DFT results

Formula	Method	Energy from the start [eV]
MoS2: monolayer MoS2 with 2 Mo and 1 Pd added, structure b6acae	r2SCAN	-0.24